Calculated properties

| crystal | space group | functional | remark | excess enthalpy over a mechanical mixture of R3 Ga4Al2N3P3 and R3 Ga4Al2N3As3 [meV/atom] |
|---|---|---|---|---|
| Ga4Al2N3As2P | R3 | HSE06 hybrid DFT | doubtful: it includes the strain energy of another functional's geometry | 2.232 |